{"formula": "AuCu4Zn8", "sg": "#139", "xc": "DFT-r2SCAN", "Fermi-level density of states [per eV per atom]": 0.18}
{"formula": "Ag2SbTe3", "sg": "#71", "xc": "r2SCAN+rVV10", "Fermi-level density of states [per eV per atom]": 0.51}